According to r2SCAN+rVV10, Y₆Ir₂Te₃Se in C2/m has a DOS at E_F with SOC of 0.26 per eV per atom.
At the r2SCAN meta-GGA level, MgAu₂ in C2/m shows a DOS at E_F with SOC of 0.29 per eV per atom.